Calculated properties

Within r²SCAN+rVV10, the band of the antisymmetric deformation of CH3 bonded to O (6 modes per cell) at the reacting site before the step O-Hf(OMe)3* → O-HfH(OMe)2* + H2C=O (earlier: Hf(OMe)4 monomer binds at O-H and loses OMe as MeOH) on α-cristobalite SiO2(101) surface with 4.9 single silanol groups per nm² (1.6 nm² surface cell) (remark: such values missed their lab check in r2SCAN+rVV10) is found to have a harmonic vibrational frequency (intensity-weighted average) of 1487 1/cm and a harmonic frequency with H replaced by D of 1072 1/cm.